DFT results

With LDA, we obtain for Co2AlO4 [Fd-3m] a largest single-site spin moment (m_max) of 2.718 μB.